Computed values

Task: estimate the r²SCAN shifted to the HSE06 gap result for CaAgLiCl4 [Imma, no. 74].
Answer: refractive index at long wavelengths 1.72, electronic permittivity 2.97, refractive index at 589 nm 1.75, birefringence at long wavelengths 0.039, birefringence at 589 nm 0.043 and Abbe number 41

Task: estimate the r²SCAN shifted to the HSE06 gap result for ZnRb2F6 [Fm-3m, no. 225].
Answer: refractive index at long wavelengths 1.82, electronic permittivity 3.31, refractive index at 589 nm 2.36, onset of direct absorption at 1 per μm 2.29 eV, calculated onset above band gap 0.21 eV and onset of direct absorption at 10 per μm 2.37 eV

Q: What does r²SCAN shifted to the HSE06 gap give for ZnHg2Tl3F9 [P-3m1, no. 164]?
A: The refractive index at long wavelengths is 1.81, the electronic permittivity is 3.27, the refractive index at 589 nm is 1.84, the birefringence at long wavelengths is 0.001, the birefringence at 589 nm is 0.002 and the Abbe number is 32.

Task: estimate the r²SCAN shifted to the HSE06 gap result for 27R-SiC [R3m].
Answer: refractive index at long wavelengths 2.50, electronic permittivity 6.25, refractive index at 589 nm 2.57, birefringence at long wavelengths 0.040, birefringence at 589 nm 0.047 and Abbe number 31
Experiment gives SiC (phase not stated) an electronic permittivity of 6.7 (table mostly at 300 K) and a size of the birefringence of 0.043 (visible). Experiment gives SiC (α, wurtzite, P63mc) a refractive index of 2.65 (300 K).

Task: estimate the r²SCAN+rVV10 shifted to the HSE06 gap result for ThSe2Cl2 [C2/m, no. 12].
Answer: refractive index at long wavelengths 2.22, electronic permittivity 4.95, refractive index at 589 nm 2.36, birefringence at long wavelengths 0.323, birefringence at 589 nm 0.450 and onset of direct absorption at 1 per μm 2.51 eV

Task: estimate the r²SCAN shifted to the HSE06 gap result for SrCa2V2O8 [R-3m].
Answer: refractive index at long wavelengths 1.99, electronic permittivity 3.94, refractive index at 589 nm 2.03, birefringence at long wavelengths 0.027, birefringence at 589 nm 0.029 and Abbe number 30

Q: What does r²SCAN shifted to the HSE06 gap give for Ba2Li2TeO6 [R-3m, no. 166]?
A: The refractive index at long wavelengths is 1.84, the electronic permittivity is 3.39, the refractive index at 589 nm is 1.87, the birefringence at long wavelengths is 0.044, the birefringence at 589 nm is 0.047 and the Abbe number is 48.

Q: What does r²SCAN shifted to the HSE06 gap give for BaPdSc2Se4 [Cmcm]?
A: The refractive index at long wavelengths is 3.04, the electronic permittivity is 9.23, the refractive index at 589 nm is 3.58, the birefringence at long wavelengths is 0.222, the birefringence at 589 nm is 0.568 and the onset of direct absorption at 1 per μm is 1.24 eV.

Q: What does r²SCAN+U shifted to the HSE06 gap give for Cr2YLaO8 [I-4m2, no. 119]?
A: The refractive index at long wavelengths is 2.12, the electronic permittivity is 4.48, the refractive index at 589 nm is 2.38, the birefringence at long wavelengths is 0.130, the birefringence at 589 nm is 0.070 and the onset of direct absorption at 1 per μm is 2.29 eV.

Task: estimate the r²SCAN shifted to the HSE06 gap result for SnPO5H [P-1, no. 2].
Answer: refractive index at long wavelengths 1.65, electronic permittivity 2.73, refractive index at 589 nm 1.67, birefringence at long wavelengths 0.032, birefringence at 589 nm 0.032 and Abbe number 64

Q: What does r²SCAN+rVV10 shifted to the HSE06 gap give for Au3KRb2As2 [R-3m, no. 166]?
A: The refractive index at long wavelengths is 2.83, the electronic permittivity is 8.00, the refractive index at 589 nm is 3.59, the birefringence at long wavelengths is 0.196, the birefringence at 589 nm is 0.658 and the onset of direct absorption at 1 per μm is 1.87 eV.

Task: estimate the r²SCAN shifted to the HSE06 gap result for Na4PuO4(OH)3·2H2O [P-1, no. 2].
Answer: refractive index at long wavelengths 1.69, electronic permittivity 2.85, refractive index at 589 nm 1.73, birefringence at long wavelengths 0.172, birefringence at 589 nm 0.192 and Abbe number 22